Computed values

NaV3O7 in Pmn21 by r2SCAN+U → bulk elastic modulus 47 GPa
Gd2Ti2O5S2 in I4/mmm by r2SCAN → bulk elastic modulus 139 GPa